## monoclinic silver antimony sulfide (C2/c, #15), started as Cc
DFT-r2SCAN results
shortest interatomic distance involving Ag: 2.389 Å